DFT results

1. 2H-WS2 [P63/mmc], Ir on W's site: DD-RSH-CAM dNN(Ir–S) at q = +1 2.33 Å, Ir dopant offset from the lattice site at q = +1 0.28 Å, dNN(Ir–S) at q = 0 2.28 Å, Ir dopant offset from the lattice site at q = 0 0.51 Å, dNN(Ir–S) at q = -1 2.29 Å, Ir dopant offset from the lattice site at q = -1 0.58 Å